| Formula | Symmetry | System | Theory | Result |
|---|---|---|---|---|
| K₂Y₂S₃O | Pm, #6 | - | MACE-MPA-0 (machine-learned potential) | mean atomic volume 24.3 Å^3/atom |
| PbGeSSe | Pmn2₁, #31 | (100) surface plane, film thickness 4.1 Å | revTPSS | calculated band-gap energy 1.22 eV |